Simulation summary

Compound & Symmetry & System & Functional & Remark & Result \\
\hline
Cr₃Si₄ & I4/mmm & silicon-site aluminum (AlSi) (next to 6 Cr and 4 Si), 1 in 20 & r2SCAN+rVV10 & - & near-Fermi-level density of states (DOS, window half-width ≈ 0.4 eV) 0.341 states/eV per atom \\
TaMoSi & Pnma & (100) surface, 10.2 Å film & DFT (LDA) & - & work function φ 3.87 eV \\
B19 MoRh(001) surface & - & 19.1 Å film & hybrid DFT (HSE06) & - & near-Fermi-level density of states (DOS, window half-width ≈ 0.2 eV) 0.682 states/eV per atom \\
RuRhZnSn & F-43m & - & hybrid DFT (HSE06) & - & near-Fermi-level density of states (DOS, window half-width ≈ 0.4 eV) 0.239 states/eV per atom \\
NaRaIrH₆(110) surface & F-43m & 8.4 Å film & DFT (r2SCAN) & doubtful: the cells may differ in a second way, such as a distortion that only some of them made, so their differences needn't come from the stated change & γ_surf 0.42 J m-2 \\
Co₂Pd₄NiPt & Pm & - & DFT (PBEsol) & - & crystal density 12.49 g/cm^3; mean nearest-neighbor separation 2.549 Å; average distance from Ni to its 12 nearest neighbors 2.625 Å; average distance from Pt to its 12 nearest neighbors 2.652 Å \\
Ca₂Mn₂P₂N(010) surface & C2/m & 3.7 Å film & DFT (PBEsol) & - & calculated Eg 0.00 eV \\
Hf₂GaN & R-3m & - & SCAN+rVV10 & - & calculated Eg 0.00 eV \\
Ni₂PbPtO₆ & R3 & neutral lithium in an interstitial position (Liᵢ), 40-atom cell & DFT (r2SCAN) & - & near-Fermi-level density of states (DOS, window half-width ≈ 0.4 eV) 0.194 states/eV per atom; M_tot per cell 0.081 Bohr magnetons; largest single-site spin moment (m_max) 1.604 Bohr magnetons \\
Ag₁₄SnGe & Amm2 & neutral vacant silver site (VAg) (site 4 of 7), 32-atom cell, from the pure elements & hybrid DFT (HSE06) & doubtful: it includes the strain energy of another functional's geometry & formation energy 0.70 eV \\
YNiGe₂(100) surface & Cmcm & 8.1 Å film & HSE03 & - & near-Fermi-level density of states (DOS, window half-width ≈ 0.2 eV) 0.438 states/eV per atom \\
Y₅C & R-3m & neutral carbon interstitial (Cᵢ), 24-atom cell, Y-rich & PET-MAD-S 1.6 (machine-learned potential) & - & formation energy 0.05 eV \\